[PBEsol ΔSCF on r²SCAN+rVV10 geometries] hydroxylated m-HfO2(-111) slab with 2.3 singly coordinated and 2.3 bridge-bonded OH groups per nm² of surface, C atom (in C10H10ClHf; bonded to H, 2 C and Hf; one of 10 alike) of the adsorbed product of the step O-H* + HfCp2Cl2 → O-Hf(C5H5)2Cl* + HCl, θ = 0.76 nm⁻² (remark: its lab check passed, but had no case like this; the product may have lower forms): core-level C 1s binding energy (from the vacuum level of the adsorbate-free surface, calibrated to one measured line) = 289.97 eV
[RPBE ΔSCF on r²SCAN+rVV10 geometries] bare TiN (100) substrate, C atom (bonded to 2 O and C) of intact adsorbed EtCOOH, θ = 0.86 nm⁻² (remark: its lab check passed, but had no case like this; at best metastable, as a reacted form is lower): core-level C 1s binding energy (from the Fermi level, calibrated to one measured line) = 287.46 eV
[r²SCAN ΔSCF on r²SCAN+rVV10 geometries] hydroxylated m-ZrO2(-111) at a bridging OH coverage of 4.5 nm⁻², C atom (bonded to 2 H, C and S) of intact adsorbed EtSH, θ = 0.75 nm⁻² (remark: its lab check passed, but had no case like this; at best metastable, as a reacted form is lower): core-level C 1s binding energy (from the vacuum level of the adsorbate-free surface, calibrated to one measured line) = 290.41 eV
[PBEsol ΔSCF on r²SCAN+rVV10 geometries] OH/H-terminated Si(100)-(2×1) (one of each per dimer, all OH on the same side of the dimer row), C atom (in CH3; bonded to 3 H, and to Si of the surface) of reacted AlMe3 (split into C2H7AlO (with OH from the slab, on O) and CH3 (on Si)), θ = 0.85 nm⁻² (remark: its lab check passed, but had no case like this; other products may be lower): core-level C 1s binding energy (from the vacuum level of the adsorbate-free surface, calibrated to one measured line) = 288.37 eV
[HSE06 ΔSCF on r²SCAN+rVV10 geometries] gaseous tris(dimethylamido)(isopropyl)tin (Sn(iPr)(NMe2)3), C atom (bonded to H, 2 C and Sn), gas phase, single molecule: core-level C 1s binding energy (from the vacuum level, calibrated to one measured line) = 290.03 eV, core-level C 1s binding-energy shift (relative to C bonded to 4 H in gaseous CH4) = -0.81 eV
[PBEsol ΔSCF on r²SCAN+rVV10 geometries] bare amorphous InGaZnO4, C atom (bonded to 3 H and Al, and to In of the surface) of intact adsorbed AlMe3, coverage 0.86 per nm² (remark: its lab check passed, but had no case like this; one small patch, and a learned potential made the glass; at best metastable, as a reacted form is lower): core-level C 1s binding energy (from the vacuum level of the adsorbate-free surface, calibrated to one measured line) = 289.60 eV
[PBEsol ΔSCF on r²SCAN+rVV10 geometries] hydroxylated α-Al2O3(0001) surface with 15.3 bridging OH groups per nm², C atom (in C13H17HfO; bonded to 3 H and O) of the adsorbed product of the step O-H* + Hf(MeCp)2Me(OMe) → O-Hf(MeCp)2(OMe)* + CH4, θ = 0.73 nm⁻² (remark: its lab check passed, but had no case like this; the product may have lower forms): core-level C 1s binding energy (from the vacuum level of the adsorbate-free surface, calibrated to one measured line) = 290.46 eV
[r²SCAN ΔSCF on r²SCAN+rVV10 geometries] dried a-SiO2 with strained, exposed Si atoms and 1.4 free OH groups per nm², C atom (in C5H7O2; bonded to O and 2 C; one of 2 alike) of reacted acetylacetone (enol) (split into C5H7O2 (on Si) and H (on O)), θ = 0.69 nm⁻² (remark: its lab check passed, but had no case like this; one small patch, and a learned potential made the glass; the surface is metastable, as it has a lower form; other products may be lower; less sure, as electrons probably drifted into a level that the hole pulls down): core-level C 1s binding energy (from the vacuum level of the adsorbate-free surface, calibrated to one measured line) = 293.61 eV
[HSE06 ΔSCF] heterostructure of SiO2 on 4H-SiC with (1-100) substrate orientation, mean line of the regular C atoms inside the 4H-SiC in a stack (remark: one small model of the interface): core-level C 1s binding energy (from the valence band maximum of 4H-SiC, calibrated to one measured line) = 281.51 eV
[RPBE ΔSCF on r²SCAN+rVV10 geometries] bare Mo(110), C atom (bonded to 2 H, C and Ga) of intact adsorbed GaEt3, coverage 0.89 per nm² (remark: its lab check passed, but had no case like this; at best metastable, as a reacted form is lower): core-level C 1s binding energy (from the Fermi level, calibrated to one measured line) = 283.77 eV
[r²SCAN ΔSCF on r²SCAN+rVV10 geometries] clean W(110), C atom (in CH3; bonded to 3 H, and to 3 W of the surface; one of 2 alike) of reacted HfCp2Me2 (split into C10H10Hf (on W) and 2 × CH3 (on W)), θ = 0.88 nm⁻² (remark: its lab check passed, but had no case like this; other products may be lower): core-level C 1s binding energy (from the Fermi level, calibrated to one measured line) = 284.37 eV
[r²SCAN ΔSCF on r²SCAN+rVV10 geometries] (100)-oriented Si0.5Ge0.5 in the 2×1 dimer reconstruction with one chemisorbed H at every dimer atom, C atom (in C5H13AlO; bonded to 3 H and Al; one of 2 alike) of reacted AlMe2(OiPr) (inserted into a surface Ge-Si bond), θ = 0.82 nm⁻² (remark: its lab check passed, but had no case like this; one random arrangement of the alloy; other products may be lower): core-level C 1s binding energy (from the vacuum level of the adsorbate-free surface, calibrated to one measured line) = 287.97 eV